Computed values

rev-vdW-DF2 run on In-Pt-Ag compound In2PtAg [P4/mmm, #123] finished: N(E) within ~0.2 eV of E_F = 0.286 states/eV per atom